Crystal  Symmetry  Theory  Softest optical mode frequency at q = 0 (negative if unstable) [1/cm]  κ_l,avg (300 K) [W m⁻¹ K⁻¹]  Isotopically pure lattice thermal conductivity κ_pure at 300 K, averaged over x, y and z [W m⁻¹ K⁻¹]
InAlPAs  Pmc2₁  DFT-r2SCAN  48.12  23.11  23.16